Relaxed structures from a DFT study of GaMe3 adsorbed on bare α-Al2O3(1-102)

They can include metastable forms and reference structures, such as a clean host or a free molecule. Learned potentials proposed many of the starting structures, and made any amorphous part.

A slab (Al60C3GaH9O90), relaxed in r2SCAN+rVV10 with the first 50 atoms held:
163
Lattice="10.7983 0 0 0.6738 11.2722 0 0 0 30" pbc="T T F"
O 1.942 0.214 5
O 6.597 0.615 5
O 8.556 2.468 5
O 2.412 2.869 5
O 4.371 4.723 5
O 9.026 5.123 5
O 10.985 6.977 5
O 4.841 7.378 5
O 6.8 9.231 5
O 0.657 9.632 5
Al 8.32 0.701 5.405
Al 1.066 1.7 5.405
Al 4.136 2.955 5.405
Al 7.68 3.955 5.405
Al 10.749 5.21 5.405
Al 3.495 6.209 5.405
Al 6.565 7.464 5.405
Al 10.109 8.464 5.405
Al 2.38 9.719 5.405
Al 5.924 10.718 5.405
O 10.227 0.906 5.92
O 4.373 1.151 5.92
O 6.042 3.16 5.92
O 10.987 3.405 5.92
O 1.858 5.415 5.92
O 6.802 5.66 5.92
O 8.472 7.669 5.92
O 2.618 7.914 5.92
O 4.287 9.924 5.92
O 9.231 10.169 5.92
Al 2.884 0.315 6.686
Al 6.163 1.457 6.686
Al 9.498 2.569 6.686
Al 1.978 3.712 6.686
Al 5.314 4.824 6.686
Al 8.592 5.966 6.686
Al 1.129 7.078 6.686
Al 4.408 8.221 6.686
Al 7.743 9.333 6.686
Al 11.021 10.475 6.686
O 7.975 1.323 7.135
O 1.775 1.754 7.135
O 3.791 3.577 7.135
O 8.389 4.008 7.135
O 10.404 5.831 7.135
O 4.204 6.263 7.135
O 6.22 8.086 7.135
O 10.818 8.517 7.135
O 2.035 10.34 7.135
O 6.633 10.772 7.135
O 5.484 1.726 8.412
O 10.093 2.152 8.412
O 1.304 3.978 8.412
O 5.908 4.405 8.413
O 7.916 6.232 8.411
O 1.725 6.659 8.412
O 3.732 8.489 8.411
O 8.34 8.914 8.41
O 10.345 10.744 8.411
O 4.153 11.171 8.412
Al 8.593 0.929 8.805
Al 1.105 2.059 8.804
Al 4.404 3.183 8.806
Al 7.72 4.306 8.804
Al 11.025 5.431 8.803
Al 3.533 6.559 8.804
Al 6.838 7.687 8.803
Al 10.149 8.814 8.803
Al 2.653 9.945 8.802
Al 5.962 11.07 8.803
O 7.095 0.096 9.494
O 1.235 0.349 9.499
O 2.91 2.354 9.508
O 7.847 2.6 9.5
O 9.527 4.602 9.497
O 3.659 4.853 9.505
O 5.341 6.856 9.496
O 10.278 7.107 9.496
O 1.157 9.114 9.495
O 6.093 9.362 9.496
Al 3.037 0.646 10.193
Al 6.347 1.772 10.188
Al 9.654 2.898 10.197
Al 2.171 4.022 10.217
Al 5.472 5.147 10.192
Al 8.783 6.273 10.19
Al 1.282 7.406 10.191
Al 4.596 8.529 10.186
Al 7.901 9.66 10.184
Al 11.209 10.788 10.187
O 4.847 0.541 10.579
O 9.459 0.971 10.583
O 0.665 2.803 10.582
O 5.261 3.223 10.586
O 7.283 5.047 10.581
O 1.089 5.478 10.586
O 3.094 7.31 10.579
O 7.705 7.731 10.578
O 9.709 9.563 10.579
O 3.517 9.989 10.581
O 2.369 0.952 11.868
O 6.967 1.366 11.851
O 9.001 3.186 11.874
O 2.753 3.624 11.916
O 4.795 5.45 11.853
O 9.404 5.872 11.856
O 0.613 7.713 11.854
O 5.214 8.133 11.856
O 7.232 9.953 11.854
O 1.032 10.391 11.856
Al 5.46 0.12 12.292
Al 8.785 1.248 12.31
Al 1.264 2.418 12.305
Al 4.564 3.497 12.316
Al 7.89 4.617 12.306
Al 0.417 5.727 12.314
Al 3.689 6.883 12.3
Al 7.027 8 12.301
Al 10.301 9.144 12.305
Al 2.834 10.239 12.297
O 10.588 1.542 13.083
O 4.712 1.783 13.069
O 6.397 3.793 13.055
O 0.536 4.027 13.103
O 2.198 6.076 13.061
O 7.15 6.299 13.063
O 8.813 8.309 13.069
O 2.968 8.554 13.073
O 4.637 10.554 13.059
O 9.578 10.808 13.071
Al 3.118 0.938 13.56
Al 6.616 1.995 13.574
Al 5.525 5.494 13.571
Al 9.045 6.502 13.576
Al 1.323 7.759 13.577
Al 4.869 8.745 13.585
Al 7.939 10.011 13.585
Al 0.688 11.012 13.581
Al 9.7 3.235 13.654
Al 2.426 4.34 13.773
O 6.383 0.222 13.983
O 8.332 2.067 13.985
O 2.227 2.433 14.037
O 4.199 4.315 13.979
O 8.81 4.738 13.996
O 10.765 6.597 13.981
O 4.634 6.976 13.991
O 6.59 8.841 13.991
O 11.251 9.247 13.991
O 2.416 11.091 13.999
H 1.01 5.433 15.661
H 2.8 5.509 15.662
H 9.937 3.431 15.846
C 1.927 4.868 15.843
H 10.073 1.654 15.922
Ga 1.691 2.762 15.888
C 10.55 2.591 16.213
H 4.074 2.152 16.551
H 3.017 0.731 16.689
C 3.088 1.807 16.874
H 1.991 4.741 16.933
H 10.421 2.671 17.297
H 3.025 1.95 17.954

A slab (Al60C3GaH9O90), relaxed in r2SCAN+rVV10 with the first 50 atoms held:
163
Lattice="10.7983 0 0 0.6738 11.2722 0 0 0 30" pbc="T T F"
O 1.942 0.214 5
O 6.597 0.615 5
O 8.556 2.468 5
O 2.412 2.869 5
O 4.371 4.723 5
O 9.026 5.123 5
O 10.985 6.977 5
O 4.841 7.378 5
O 6.8 9.231 5
O 0.657 9.632 5
Al 8.32 0.701 5.405
Al 1.066 1.7 5.405
Al 4.136 2.955 5.405
Al 7.68 3.955 5.405
Al 10.749 5.21 5.405
Al 3.495 6.209 5.405
Al 6.565 7.464 5.405
Al 10.109 8.464 5.405
Al 2.38 9.719 5.405
Al 5.924 10.718 5.405
O 10.227 0.906 5.92
O 4.373 1.151 5.92
O 6.042 3.16 5.92
O 10.987 3.405 5.92
O 1.858 5.415 5.92
O 6.802 5.66 5.92
O 8.472 7.669 5.92
O 2.618 7.914 5.92
O 4.287 9.924 5.92
O 9.231 10.169 5.92
Al 2.884 0.315 6.686
Al 6.163 1.457 6.686
Al 9.498 2.569 6.686
Al 1.978 3.712 6.686
Al 5.314 4.824 6.686
Al 8.592 5.966 6.686
Al 1.129 7.078 6.686
Al 4.408 8.221 6.686
Al 7.743 9.333 6.686
Al 11.021 10.475 6.686
O 7.975 1.323 7.135
O 1.775 1.754 7.135
O 3.791 3.577 7.135
O 8.389 4.008 7.135
O 10.404 5.831 7.135
O 4.204 6.263 7.135
O 6.22 8.086 7.135
O 10.818 8.517 7.135
O 2.035 10.34 7.135
O 6.633 10.772 7.135
O 5.487 1.725 8.412
O 10.093 2.152 8.412
O 1.303 3.979 8.412
O 5.907 4.407 8.412
O 7.915 6.233 8.411
O 1.727 6.66 8.411
O 3.732 8.487 8.413
O 8.339 8.915 8.41
O 10.344 10.744 8.411
O 4.154 11.171 8.411
Al 8.59 0.927 8.804
Al 1.104 2.054 8.802
Al 4.414 3.185 8.804
Al 7.713 4.306 8.803
Al 11.022 5.435 8.804
Al 3.538 6.559 8.805
Al 6.836 7.689 8.804
Al 10.148 8.814 8.804
Al 2.653 9.945 8.803
Al 5.963 11.071 8.804
O 7.095 0.096 9.5
O 1.233 0.347 9.496
O 2.913 2.353 9.499
O 7.845 2.599 9.497
O 9.524 4.603 9.496
O 3.667 4.855 9.508
O 5.342 6.855 9.504
O 10.278 7.107 9.495
O 1.157 9.114 9.496
O 6.091 9.362 9.495
Al 3.042 0.644 10.187
Al 6.351 1.767 10.197
Al 9.648 2.897 10.19
Al 2.171 4.022 10.193
Al 5.466 5.156 10.216
Al 8.78 6.275 10.187
Al 1.292 7.407 10.187
Al 4.593 8.531 10.191
Al 7.897 9.659 10.187
Al 11.206 10.788 10.187
O 4.848 0.545 10.583
O 9.451 0.971 10.583
O 0.664 2.798 10.582
O 5.278 3.226 10.582
O 7.277 5.051 10.584
O 1.09 5.477 10.579
O 3.1 7.298 10.586
O 7.703 7.733 10.576
O 9.707 9.561 10.579
O 3.516 9.989 10.579
O 2.367 0.943 11.855
O 6.954 1.378 11.875
O 8.972 3.193 11.857
O 2.795 3.631 11.867
O 4.815 5.422 11.916
O 9.401 5.883 11.851
O 0.615 7.705 11.854
O 5.215 8.133 11.853
O 7.226 9.954 11.855
O 1.025 10.394 11.856
Al 5.452 0.134 12.309
Al 8.759 1.236 12.31
Al 1.25 2.363 12.295
Al 4.626 3.515 12.303
Al 7.854 4.63 12.312
Al 0.403 5.758 12.294
Al 3.712 6.865 12.316
Al 7.022 7.997 12.297
Al 10.303 9.146 12.304
Al 2.835 10.255 12.302
O 10.566 1.545 13.068
O 4.706 1.802 13.083
O 6.371 3.791 13.101
O 0.526 4.044 13.057
O 2.199 6.047 13.068
O 7.167 6.307 13.059
O 8.816 8.312 13.07
O 2.952 8.561 13.059
O 4.628 10.568 13.068
O 9.573 10.807 13.071
Al 3.077 0.998 13.58
Al 9.689 3.241 13.576
Al 2.371 4.249 13.558
Al 9.053 6.506 13.576
Al 1.328 7.762 13.58
Al 4.856 8.765 13.573
Al 7.936 9.999 13.581
Al 0.677 11.013 13.585
Al 6.605 1.991 13.653
Al 5.592 5.542 13.772
O 6.384 0.206 13.986
O 8.349 2.074 13.998
O 2.192 2.484 13.997
O 4.109 4.328 14.036
O 8.829 4.732 13.98
O 10.777 6.591 13.985
O 4.596 7.009 13.979
O 6.583 8.831 13.99
O 11.245 9.245 13.99
O 2.401 11.105 13.99
H 7.283 4.948 15.652
H 6.371 6.49 15.659
H 6.622 2.285 15.844
C 6.311 5.409 15.841
H 5.058 1.435 15.938
Ga 4.673 4.065 15.887
C 5.586 2.346 16.218
H 2.879 5.745 16.555
H 2.24 4.092 16.668
C 3.111 4.724 16.868
H 6.177 5.393 16.931
H 5.732 2.29 17.302
H 3.256 4.732 17.95

A slab (Al60C3GaH9O90), relaxed in r2SCAN+rVV10 with the first 50 atoms held:
163
Lattice="10.7983 0 0 0.6738 11.2722 0 0 0 30" pbc="T T F"
O 1.942 0.214 5
O 6.597 0.615 5
O 8.556 2.468 5
O 2.412 2.869 5
O 4.371 4.723 5
O 9.026 5.123 5
O 10.985 6.977 5
O 4.841 7.378 5
O 6.8 9.231 5
O 0.657 9.632 5
Al 8.32 0.701 5.405
Al 1.066 1.7 5.405
Al 4.136 2.955 5.405
Al 7.68 3.955 5.405
Al 10.749 5.21 5.405
Al 3.495 6.209 5.405
Al 6.565 7.464 5.405
Al 10.109 8.464 5.405
Al 2.38 9.719 5.405
Al 5.924 10.718 5.405
O 10.227 0.906 5.92
O 4.373 1.151 5.92
O 6.042 3.16 5.92
O 10.987 3.405 5.92
O 1.858 5.415 5.92
O 6.802 5.66 5.92
O 8.472 7.669 5.92
O 2.618 7.914 5.92
O 4.287 9.924 5.92
O 9.231 10.169 5.92
Al 2.884 0.315 6.686
Al 6.163 1.457 6.686
Al 9.498 2.569 6.686
Al 1.978 3.712 6.686
Al 5.314 4.824 6.686
Al 8.592 5.966 6.686
Al 1.129 7.078 6.686
Al 4.408 8.221 6.686
Al 7.743 9.333 6.686
Al 11.021 10.475 6.686
O 7.975 1.323 7.135
O 1.775 1.754 7.135
O 3.791 3.577 7.135
O 8.389 4.008 7.135
O 10.404 5.831 7.135
O 4.204 6.263 7.135
O 6.22 8.086 7.135
O 10.818 8.517 7.135
O 2.035 10.34 7.135
O 6.633 10.772 7.135
O 5.487 1.723 8.411
O 10.094 2.15 8.412
O 1.303 3.98 8.411
O 5.911 4.405 8.41
O 7.916 6.235 8.411
O 1.724 6.662 8.412
O 3.729 8.49 8.412
O 8.338 8.916 8.412
O 10.347 10.741 8.412
O 4.153 11.168 8.413
Al 8.596 0.923 8.803
Al 1.104 2.05 8.805
Al 4.409 3.178 8.803
Al 7.72 4.306 8.803
Al 11.022 5.437 8.802
Al 3.533 6.561 8.803
Al 6.838 7.692 8.805
Al 10.148 8.823 8.804
Al 2.649 9.946 8.806
Al 5.964 11.069 8.804
O 7.098 0.094 9.497
O 1.23 0.344 9.505
O 2.912 2.347 9.496
O 7.849 2.598 9.496
O 9.526 4.606 9.495
O 3.664 4.853 9.496
O 5.34 6.859 9.494
O 10.278 7.112 9.499
O 1.155 9.117 9.508
O 6.092 9.364 9.5
Al 3.043 0.638 10.192
Al 6.354 1.764 10.19
Al 9.652 2.897 10.191
Al 2.167 4.02 10.186
Al 5.472 5.151 10.183
Al 8.78 6.279 10.187
Al 1.282 7.409 10.193
Al 4.592 8.536 10.188
Al 7.899 9.661 10.197
Al 11.214 10.786 10.217
O 4.854 0.538 10.581
O 9.458 0.969 10.586
O 0.665 2.801 10.579
O 5.276 3.222 10.578
O 7.28 5.054 10.579
O 1.088 5.48 10.581
O 3.092 7.304 10.579
O 7.704 7.734 10.583
O 9.708 9.566 10.582
O 3.506 9.986 10.586
O 2.366 0.941 11.853
O 6.975 1.363 11.857
O 8.982 3.204 11.854
O 2.785 3.624 11.856
O 4.803 5.444 11.854
O 9.402 5.883 11.856
O 0.614 7.715 11.868
O 5.211 8.129 11.851
O 7.246 9.95 11.874
O 0.998 10.387 11.916
Al 5.46 0.108 12.306
Al 8.786 1.218 12.314
Al 1.26 2.374 12.299
Al 4.598 3.491 12.3
Al 7.872 4.635 12.304
Al 0.405 5.73 12.297
Al 3.705 6.883 12.292
Al 7.03 8.011 12.31
Al 10.307 9.181 12.305
Al 2.808 10.261 12.316
O 10.567 1.567 13.061
O 4.721 1.79 13.063
O 6.385 3.8 13.069
O 0.539 4.045 13.073
O 2.208 6.045 13.059
O 7.149 6.3 13.071
O 8.833 8.305 13.083
O 2.957 8.547 13.069
O 4.642 10.556 13.055
O 9.579 10.791 13.103
Al 3.096 0.985 13.571
Al 6.616 1.993 13.576
Al 9.693 3.25 13.576
Al 2.44 4.236 13.585
Al 5.51 5.502 13.585
Al 9.057 6.504 13.581
Al 1.363 7.701 13.56
Al 4.86 8.758 13.574
Al 7.945 9.998 13.654
Al 0.67 11.104 13.773
O 6.382 0.229 13.997
O 8.336 2.088 13.981
O 2.205 2.467 13.991
O 4.161 4.332 13.991
O 8.822 4.738 13.991
O 10.785 6.582 13.999
O 4.627 6.986 13.983
O 6.577 8.831 13.985
O 11.271 9.197 14.037
O 2.443 11.079 13.979
H 9.374 0.919 15.663
H 0.365 1.007 15.659
C 10.295 0.36 15.843
H 8.192 10.194 15.845
H 8.322 8.417 15.926
Ga 10.741 9.524 15.889
C 8.801 9.353 16.216
H 2.332 8.938 16.541
H 1.293 7.502 16.673
H 10.364 0.234 16.932
C 1.352 8.578 16.866
H 8.67 9.436 17.3
H 1.291 8.711 17.948
